Calculated properties

[DFT-r2SCAN] Co₂PtRh(100) (I-4m2), 7.4-Å-thick slab: nearest-neighbor distance averaged over all atoms = 2.551 Å, distance between the top and bottom atomic planes of the slab = 5.647 Å, smallest interatomic separation = 2.532 Å
[DFT-r2SCAN] Ti4MoIr5 (P4/mmm), (110) surface, 4.0 Å film: nearest-neighbor distance averaged over all atoms = 2.574 Å, distance between the top and bottom atomic planes of the slab = 2.319 Å, smallest interatomic separation = 2.448 Å
[DFT-r2SCAN] CNb₂P MAX phase(11-20), 8.2-Å-thick slab: nearest-neighbor distance averaged over all atoms = 2.240 Å, distance between the top and bottom atomic planes of the slab = 7.056 Å, smallest interatomic separation = 2.112 Å
[DFT-r2SCAN] Ag₃Mg₂Sc₂(0001) (R-3m), 14.2-Å-thick slab: nearest-neighbor distance averaged over all atoms = 2.791 Å, distance between the top and bottom atomic planes of the slab = 12.80 Å, smallest interatomic separation = 2.698 Å
[DFT-r2SCAN] chalcopyrite Sb₂SiZn(110), 6.4-Å-thick slab: nearest-neighbor distance averaged over all atoms = 2.562 Å, distance between the top and bottom atomic planes of the slab = 5.012 Å, smallest interatomic separation = 2.486 Å
[DFT-PBEsol] Se₄Zr₃, (001) film, thickness ~12 Å, S replacing the outermost Se atoms: nearest-neighbor distance averaged over all atoms = 2.545 Å, thickness t measured between outermost atomic centres = 10.66 Å, distance from a substituted site to the nearest host atom in the film = 2.386 Å
[DFT-PBEsol] MgSe₄V₂(010) (C2/m), 8.5-Å-thick slab: nearest-neighbor distance averaged over all atoms = 2.416 Å, distance between the top and bottom atomic planes of the slab = 7.472 Å, smallest interatomic separation = 2.307 Å
[DFT-PBEsol] Sc6Au5Ag, (010) film, about 7 Å thick ({110} on the underlying cubic axes), with Cu for the outermost Au: nearest-neighbor distance averaged over all atoms = 2.748 Å, thickness t measured between outermost atomic centres = 4.611 Å, distance from a substituted site to the nearest host atom in the film = 2.642 Å
[DFT-r2SCAN] Nb2V2CN3 (P3m1), (11-20) surface, 4.3 Å film: nearest-neighbor distance averaged over all atoms = 1.932 Å, distance between the top and bottom atomic planes of the slab = 2.942 Å, smallest interatomic separation = 1.850 Å
[DFT-r2SCAN] Nb2TiC3 (C2/m), (010) surface, 4.7 Å film: nearest-neighbor distance averaged over all atoms = 2.153 Å, distance between the top and bottom atomic planes of the slab = 3.149 Å, smallest interatomic separation = 2.072 Å
[DFT-r2SCAN] Al₃CoSc₂(10-10) (P6₃/mmc), 13.6-Å-thick slab: nearest-neighbor distance averaged over all atoms = 2.667 Å, distance between the top and bottom atomic planes of the slab = 12.35 Å, smallest interatomic separation = 2.482 Å
[DFT-PBEsol] Fe2Co3Ni2, (100) film, about 8 Å thick (on the ordered crystal's own axes), with Mn for the outermost Fe: nearest-neighbor distance averaged over all atoms = 2.403 Å, thickness t measured between outermost atomic centres = 7.137 Å, distance from a substituted site to the nearest host atom in the film = 2.452 Å
[DFT-r2SCAN] Mo₂Nb₆Ta(100) (C2/m), 14.6-Å-thick slab: nearest-neighbor distance averaged over all atoms = 2.725 Å, distance between the top and bottom atomic planes of the slab = 13.11 Å, smallest interatomic separation = 2.620 Å
[DFT-r2SCAN] Rh2O3(II)-type Fe₂O₃(100), 6.9-Å-thick slab: nearest-neighbor distance averaged over all atoms = 1.925 Å, distance between the top and bottom atomic planes of the slab = 5.800 Å, smallest interatomic separation = 1.859 Å
[DFT-PBEsol] KNaSe₂Zn, (001) film, thickness ≈ 8 Å, indices referred to the ordered cell, Te substituted for the outermost Se: nearest-neighbor distance averaged over all atoms = 2.696 Å, thickness t measured between outermost atomic centres = 7.028 Å, distance from a substituted site to the nearest host atom in the film = 2.482 Å
[DFT-r2SCAN] MoNb₂(001) (I4/mmm), 14.6-Å-thick slab: nearest-neighbor distance averaged over all atoms = 2.748 Å, distance between the top and bottom atomic planes of the slab = 12.83 Å, smallest interatomic separation = 2.705 Å
[DFT-r2SCAN] Al₅CoCuPt(110) (P4mm), 6.0-Å-thick slab: nearest-neighbor distance averaged over all atoms = 2.542 Å, distance between the top and bottom atomic planes of the slab = 4.437 Å, smallest interatomic separation = 2.408 Å
[DFT-r2SCAN] Ta4NbC5 (I4/m), (001) surface, 6.7 Å film: nearest-neighbor distance averaged over all atoms = 2.156 Å, distance between the top and bottom atomic planes of the slab = 4.690 Å, smallest interatomic separation = 2.079 Å
[DFT-HSE06] Ag₃RbSe₂(100) (C2/m), 15.0-Å-thick slab: nearest-neighbor distance averaged over all atoms = 2.793 Å, distance between the top and bottom atomic planes of the slab = 13.59 Å, smallest interatomic separation = 2.540 Å
[DFT-r2SCAN] Co₅GeSi₄(110) (P4/m), 13.6-Å-thick slab: nearest-neighbor distance averaged over all atoms = 2.290 Å, distance between the top and bottom atomic planes of the slab = 13.19 Å, smallest interatomic separation = 2.245 Å
[DFT-r2SCAN] GeTiY(100) (I4/mmm), 8.0-Å-thick slab: nearest-neighbor distance averaged over all atoms = 2.790 Å, distance between the top and bottom atomic planes of the slab = 6.185 Å, smallest interatomic separation = 2.701 Å
[DFT-HSE06] Hf₃N₄(001) (C2/m), 16.2-Å-thick slab: nearest-neighbor distance averaged over all atoms = 2.107 Å, distance between the top and bottom atomic planes of the slab = 14.46 Å, smallest interatomic separation = 2.017 Å
[DFT-PBEsol] BaGa₂Pt₂, (100) film, thickness ~9 Å, In replacing the outermost Ga atoms: nearest-neighbor distance averaged over all atoms = 2.644 Å, thickness t measured between outermost atomic centres = 7.584 Å, distance from a substituted site to the nearest host atom in the film = 2.667 Å
[DFT-r2SCAN] HfRh₂Y₂(100) (P4/mbm), 13.9-Å-thick slab: nearest-neighbor distance averaged over all atoms = 2.721 Å, distance between the top and bottom atomic planes of the slab = 12.99 Å, smallest interatomic separation = 2.565 Å
[DFT-r2SCAN] AuNiPd₂(11-20) (R-3m), 8.3-Å-thick slab: nearest-neighbor distance averaged over all atoms = 2.549 Å, distance between the top and bottom atomic planes of the slab = 7.116 Å, smallest interatomic separation = 2.346 Å
[DFT-r2SCAN] Cu₅IrZr₆(010) (Cmmm), 13.6-Å-thick slab: nearest-neighbor distance averaged over all atoms = 2.691 Å, distance between the top and bottom atomic planes of the slab = 11.68 Å, smallest interatomic separation = 2.670 Å
[DFT-r2SCAN] Ag₃F₂S(010) (Immm), 7.3-Å-thick slab: nearest-neighbor distance averaged over all atoms = 2.388 Å, distance between the top and bottom atomic planes of the slab = 5.369 Å, smallest interatomic separation = 2.253 Å
[DFT-r2SCAN] ZrPd2Cu (I4/mmm), (100) surface, 5.9 Å film: nearest-neighbor distance averaged over all atoms = 2.739 Å, distance between the top and bottom atomic planes of the slab = 3.994 Å, smallest interatomic separation = 2.700 Å
[r2SCAN+D3(BJ)] BSeTa (R-3m), sheet, 1L: nearest-neighbor distance averaged over all atoms = 2.289 Å, thickness t measured between outermost atomic centres = 6.636 Å, unit cell dimension a = 3.241 Å
[DFT-r2SCAN] orthorhombic CaO₃Ti(001) (Pnma), 10.7-Å-thick slab: nearest-neighbor distance averaged over all atoms = 1.959 Å, distance between the top and bottom atomic planes of the slab = 9.933 Å, smallest interatomic separation = 1.765 Å
[DFT-PBEsol] Ti3Co (Imm2), (100) surface, 8.6 Å film: nearest-neighbor distance averaged over all atoms = 2.333 Å, distance between the top and bottom atomic planes of the slab = 7.154 Å, smallest interatomic separation = 2.267 Å
[DFT-r2SCAN] CaVGe3 (P63/mmc), (11-20) surface, 6.1 Å film: nearest-neighbor distance averaged over all atoms = 2.575 Å, distance between the top and bottom atomic planes of the slab = 5.777 Å, smallest interatomic separation = 2.435 Å